Simulation summary

wurtzite aluminum nitride, nearest-neighbor Ga(Al)–Vac(Al) pair, charge -2, spin 1/2, about Cs symmetry, nucleus: N with 2 Al at 1.86 Å and 1 Ga at 1.92 Å, with the most spin by PBEsol on HSE06 geometries => isotropic ¹⁴N hfcc 22.1 MHz, ¹⁴N dipolar HFCC A_dip (A∥ = A_iso + 2A_dip) 28.5 MHz, ¹⁴N quadrupole coupling constant e²qQ/h 3.40 MHz, net unpaired spin inside the atomic Voronoi polyhedron 0.624 electrons
cubic boron nitride, nearest-neighbor C(N)–Vac(B) pair, charge -1, spin 1/2, about Cs symmetry, nucleus: N with 3 B at 1.48 to 1.50 Å, 2.76 Å from the atom with the most spin by hybrid DFT (HSE06) => isotropic ¹⁴N hfcc -12.7 MHz, ¹⁴N dipolar HFCC A_dip (A∥ = A_iso + 2A_dip) -2.86 MHz, ¹⁴N quadrupole coupling constant e²qQ/h -2.48 MHz, asymmetry of the EFG tensor 0.09, net unpaired spin inside the atomic Voronoi polyhedron -0.046 electrons, PAW-sphere s spin population of the atom -0.005 electrons